DFT results

r2SCAN predicts that trigonal AcPdRuO6 in #163 has a principal EFG component Vzz at the Ac site of -29.5 ×10²¹ V/m², a (Vxx − Vyy)/Vzz at the Ac site of 0.00, a principal EFG component Vzz at the Ru site of 3.57 ×10²¹ V/m², a (Vxx − Vyy)/Vzz at the Ru site of 0.00, a Ru quadrupolar coupling constant CQ (absolute value) of 39.7 MHz and a position of the highest-frequency peak in the ruthenium NQR spectrum of 11.9 MHz.
r2SCAN gives orthorhombic YRh2In5 in #71 a principal EFG component Vzz at the Y site of 11.6 ×10²¹ V/m², a (Vxx − Vyy)/Vzz at the Y site of 0.41, a principal EFG component Vzz at the Rh site of 4.54 ×10²¹ V/m² and a (Vxx − Vyy)/Vzz at the Rh site of 0.20.
r2SCAN gives orthorhombic Zr3Ni in #63 a principal EFG component Vzz at the Ni site of 5.91 ×10²¹ V/m², a (Vxx − Vyy)/Vzz at the Ni site of 0.10, a Ni quadrupolar coupling constant CQ (absolute value) of 23.2 MHz and a position of the highest-frequency peak in the nickel NQR spectrum of 11.6 MHz.
r2SCAN gives Cu4AuAl in C2/m a principal EFG component Vzz at the Al site of -0.56 ×10²¹ V/m², a (Vxx − Vyy)/Vzz at the Al site of 0.72, an Al quadrupolar coupling constant CQ (absolute value) of 1.97 MHz and a position of the highest-frequency peak in the aluminum NQR spectrum of 0.546 MHz.
r2SCAN+rVV10 predicts that Cs3SbSe3 in P213 has a principal EFG component Vzz at the Sb site of -23.6 ×10²¹ V/m², a (Vxx − Vyy)/Vzz at the Sb site of 0.00, a Sb quadrupolar coupling constant CQ (absolute value) of 310 MHz, a position of the highest-frequency peak in the antimony NQR spectrum of 93.1 MHz, a principal EFG component Vzz at the Se site of 34.6 ×10²¹ V/m² and a (Vxx − Vyy)/Vzz at the Se site of 0.10.
r2SCAN gives hexagonal Hf3FeGa3Ge2 in #189 a principal EFG component Vzz at the Ga site of -9.25 ×10²¹ V/m², a (Vxx − Vyy)/Vzz at the Ga site of 0.17, a Ga quadrupolar coupling constant CQ (absolute value) of 38.2 MHz, a position of the highest-frequency peak in the gallium NQR spectrum of 19.2 MHz, a principal EFG component Vzz at the Ge site of -6.76 ×10²¹ V/m² and a (Vxx − Vyy)/Vzz at the Ge site of 0.02.
r2SCAN+U predicts that orthorhombic CaCrF5 in #19 has a principal EFG component Vzz at the Ca site of -3.51 ×10²¹ V/m², a (Vxx − Vyy)/Vzz at the Ca site of 1, a Ca quadrupolar coupling constant CQ (absolute value) of 3.46 MHz, a position of the highest-frequency peak in the calcium NQR spectrum of 0.663 MHz, a principal EFG component Vzz at the Cr site of -4.92 ×10²¹ V/m² and a (Vxx − Vyy)/Vzz at the Cr site of 0.14.
r2SCAN+rVV10 gives orthorhombic ZrGeSe3S in #36 a principal EFG component Vzz at the Zr site of -2.50 ×10²¹ V/m², a (Vxx − Vyy)/Vzz at the Zr site of 0.48, a Zr quadrupolar coupling constant CQ (absolute value) of 10.7 MHz, a position of the highest-frequency peak in the zirconium NQR spectrum of 3.07 MHz, a principal EFG component Vzz at the Ge site of -13.4 ×10²¹ V/m² and a (Vxx − Vyy)/Vzz at the Ge site of 0.05.